Q: What does PET-MAD-S 1.6 (machine-learned potential) give for a neutral Ga-on-Pd antisite in MgPd2Ga (P4/mmm) (32-atom cell, from the pure elements)?
A: The formation energy is 1.27 eV.

Q: What does DFT-PBEsol give for Rb3As2 (C2/c)?
A: The theoretical band gap is 0.00 eV.

Task: estimate the TM result for Au4Cu3In (Fmmm).
Answer: density of states within about 0.4 eV of the Fermi level 0.315 states/eV per atom

Q: What does HISS give for rhombohedral Ti₂WTa₂C₅ (R3m)?
A: The density of states within about 0.4 eV of the Fermi level is 0.229 states/eV per atom.

Q: What does DFT-PBEsol give for a Pd-on-Ni substitution (PdNi) (site 2 of 2) in rhombohedral TiNi₃Si₈ (R3̄m) (1 out of 12)?
A: The density of states within about 0.4 eV of the Fermi level is 0.401 states/eV per atom.

Task: estimate the DFT (LDA) result for a neutral Al monovacancy (VAl) (next to 5 Ni and 3 Ru) in trigonal RuNi₂Al₃ (P3̄m1) (36-atom supercell, referenced to the pure elements) (remark: doubtful: it includes the strain energy of another functional's geometry).
Answer: formation energy 3.18 eV

Task: estimate the DFT-HSE06 result for a (110)-oriented surface of cubic AuBi (Fm3̄m) (6.2 Å slab).
Answer: theoretical band gap 0.00 eV

Task: estimate the optPBE-vdW result for a (101̄0)-oriented surface of hexagonal Zr₆GaBi₂ (P6̄2m) (19.9 Å slab).
Answer: density of states within about 0.2 eV of the Fermi level 0.774 states/eV per atom